Sm$_{5}$As$_{2}$O$_{10}$Cl (C2/m) by r2SCAN -> hole mass (at 8° from c) 3.6 m_e, hole mass (at 8° from the normal to the bc plane) 5.8 m_e, hole mass (along b) 8.6 m_e
NiSnF6 (C2/m) by r2SCAN+U -> hole mass (at 7° from the normal to the bc plane) 13 m_e, hole mass (along b) 20 m_e, hole mass (at 7° from c) 22 m_e